DFT results

vacuum-separated ZrO₂ (1̄01) slab containing 8 cation layers and constructed from the monoclinic structure (space group P21/c), with 1 NH3 taken up on each face per 35 Å² cell | r²SCAN+rVV10 (remark: not checked against measurements; sensitive to the arrangement of H) | absolute vacuum-level difference between the two surfaces: 0.01 eV | ionisation energy change ΔIE from the bare film (bulk band-edge reference, two-face average): -1.05 eV
vacuum-separated HfO₂ (110) slab containing 8 cation layers and constructed from the monoclinic structure (space group P21/c), with 5 H2O taken up on each face per 38 Å² cell | LDA on r²SCAN+rVV10 geometries (remark: not checked against measurements; some molecules are loosely bound and turn easily; sensitive to the arrangement of H) | absolute vacuum-level difference between the two surfaces: 0.01 eV
vacuum-separated Hf₀.₅Zr₀.₅O₂ (1̄01) slab containing 8 cation layers and constructed from the monoclinic structure (space group P21/c), Hf and Zr in alternate planes, with 1 NH3 taken up on each face per 35 Å² cell | LDA on r²SCAN+rVV10 geometries (remark: not checked against measurements; sensitive to the arrangement of H) | absolute vacuum-level difference between the two surfaces: 0.00 eV